transition-state theory on r2SCAN+rVV10 predicts that the reaction [C6H6N]* + InCp → C5H5* + [C6H6N]In (InCp = (cyclopentadienyl)indium) at a full inhibitor layer of aniline (bound by aniline → C6H6N* + ½ H2; 4.5 per nm²) on clean TiN (100) facet (surface cell area 1.78 nm², p = 10 Pa) (remark: not checked against measurements; from a constrained structure, not a true saddle; its electronic state is in doubt; with estimated vibrations) has an Arrhenius activation energy for reaction from the adsorbed state (250 °C) of 3.97 eV, a log10(ν / s⁻¹) of the reaction out of the adsorbed state at 250 °C of 12.5 and a log10 of the rate constant from the adsorbed state in s⁻¹ at 250 °C of -25.7.